Calculated properties

Cr1 S4 Se2 W2 [P3m1] by DFT-LDA -> hole conductivity effective mass (directional harmonic mean) 0.965 m_0